crystal  case  functional  remark  result
the reaction Al(CH3)F2* → AlF2* + CH3* on Mo(111)  -  harmonic transition-state theory on optB88-vdW//rev-vdW-DF2  the same calculation in rev-vdW-DF2 missed its lab check on barriers  log10 of the forward rate coefficient in s⁻¹ at 200 °C 6.5; log10 of the forward rate coefficient in s⁻¹ at 300 °C 7.6; log10 of the forward rate coefficient in s⁻¹ at 400 °C 8.4; lg(k_rev/s⁻¹) at 300 °C, site-normalised, unit coverages 9.1; log10 of the reactive sticking probability at 300 °C 0.0
CH3NHCHCH2 adsorbed on the Co(0001) surface  -  rev-vdW-DF2  this method missed its lab check on binding energies  harmonic free energy of adsorption at 10 Pa and 200 °C -0.14 eV; harmonic free energy of adsorption at 10 Pa and 300 °C 0.15 eV; harmonic free energy of adsorption at 10 Pa and 400 °C 0.44 eV
amorphous SiO2 with 4.1 OH per nm²  reaction O-H* + MoO2Cl2 → O-MoO2Cl* + HCl at a full inhibitor layer of CF3COOH (bound by CF3COOH + OH* → C2O2F3* + H2O; 3.4 per nm²), less one molecule per cell,, 1.45 nm² cell, gas at 10 Pa  transition-state theory on rev-vdW-DF2//r²SCAN+rVV10  not checked against measurements; one patch of a glass that a learned potential made; the slab has a lower form; with estimated vibrations  Arrhenius activation energy of the reaction from the adsorbed state at 400 °C 0.98 eV; decadic logarithm of the rate coefficient in s⁻¹ for reaction out of the adsorbed state at 400 °C 4.2; log10(k_rev/s⁻¹) at 400 °C 8.8; log10 of the reaction probability per surface collision at 400 °C -9.2
gas-phase reaction e + C3F3 → CF⁺ + CF2C + 2e  parent molecule: trifluoropropargyl radical  PBE0-D3(BJ)//ωB97X-D3(BJ)  not checked against measurements  thermochemical reaction threshold ΔE(0 K) 15.16 eV
ZrCp(NMe2)3 adsorbed on β-Si3N4(0001) with 6.0 OH and 6.0 NH per nm²  adsorbed without dissociation, 0.67/nm²  r²SCAN+rVV10  not checked against measurements; the surface is metastable, as it has a lower form; at best metastable, as a reacted form is lower in r2SCAN+rVV10  energy of adsorption, negative when adsorption is favorable -0.75 eV
Ru at the coincidence interface of Cu(111) with Ru(0001)  solute coverage 1 atom per 0.72 nm², 13:12 coincidence cell, 16.1° rotation, Ru strained -2.7% and -2.7%  RPBE  the same calculation in r2SCAN missed its lab check; an idealized interface, with no sites tried inside the Ru; the conductor would break within itself first  Rice-Wang change in cleavage work per impurity atom (negative when embrittling), impurity left on the Cu side of the cleaved interface 0.52 eV
amorphous InGaZnO4  In atom (bonded to 6 O; 3.47 Å from the defect) at an O vacancy holding one H (charge +1; as H on metal; the missing O was bonded to 2 Ga and 1 Zn; nearest metals Ga at 1.8 Å, Zn at 2.0 Å, Ga at 2.8 Å, In at 2.9 Å and In at 3.4 Å)  LAK on r²SCAN geometries  such values missed their lab check, which had only other elements; a learned potential made the glass; includes a lasting rearrangement of the glass; the sign means little, as η is near 1  ¹¹⁵In NMR quadrupolar coupling parameter C_Q -140 MHz
Al2O3 (amorphous, 7.2 surface OH per nm²)  Cl atom (bonded to 3 F) of intact adsorbed ClF3, surface coverage 0.90 nm⁻²  r²SCAN ΔSCF on r²SCAN+rVV10 geometries  not checked against measurements; one small patch, and a learned potential made the glass; the surface is metastable, as it has a lower form; at best metastable, as a reacted form is lower; less sure, as electrons probably drifted into a level that the hole pulls down; functionals disagree widely  shift in Cl 2p3/2 core ionisation energy relative to chlorine attached to 3 F in ClF3 gas -3.33 eV; final-state component ΔE_final of the Cl 2p3/2 shift from Cl bonded to 3 F in ClF3 gas -2.46 eV
amorphous hydrogenated silicon with 10 at.% hydrogen content (simulated as H12Si108)  one Ne atom, most stable location in one simulation box, center-to-nearest-atom distance in undisturbed glass: 2.6 Å, shortest contact: Ne···H 2.62 Å  rev-vdW-DF2 on r²SCAN+rVV10 geometries  not checked against measurements; a learned potential made the glass  incorporation energy relative to the isolated gas species (negative if bound) -0.11 eV
amorphous Ta2O5 with 4.7 OH per square nanometre, following O-H* + MoO2Cl2 → O-MoO2Cl* + HCl  reaction MoO2Cl* + H2 → MoHO2* + HCl, A = 1.27 nm² per cell  ωB97M-V//r²SCAN+rVV10  not checked against measurements; one patch of a glass that a learned potential made; the precursor's own reaction is doubtful; the reference surface relaxed to a lower form; the slab has a lower form  transition-state energy relative to the adsorbed state 1.57 eV; transition-state energy referenced to the reactants at infinite separation 1.48 eV; energy of the adsorbed products relative to the separated reactants 1.03 eV; energy of the separated products relative to the separated reactants 1.26 eV; E_des of the gaseous product 0.23 eV
reaction of [MoOF3(OH)(H2O)]⁻ with HF in water to give [MoOF4(H2O)]⁻ and H2O  -  LC-ωPBE-D3(BJ)/SMD//B3LYP-D4 with no outer waters  not checked against measurements, and ωB97M-V/SMD's mean absolute error on binding constants is 8.1 log units  decimal logarithm of the equilibrium constant K at 25 °C 7.2
a 3-atom Au cluster on Ru(0001), with a quarter layer of O in hcp hollows (2×2)  unreacted with the surface  PBEsol  the same calculation in r2SCAN+rVV10 missed its lab check  energy of the heaped or upright form less the flat-lying form 0.50 eV